Computed values

According to HSE06 on r2SCAN geometries, an O atom (bonded to 2 In, 1 Ga and 1 Zn; 3.14 Å from the defect) at an O vacancy (charge +2; the missing O was bonded to 3 In; nearest metals In at 1.9 Å, In at 2.3 Å, In at 2.3 Å, Ga at 3.0 Å and Ga at 3.5 Å) in a-InGaZnO$_{4}$ (cooling rate 3 K/ps) (remark: such values missed their lab check; a learned potential made the glass) has a NQCC C_Q for ¹⁷O of 2.24 MHz.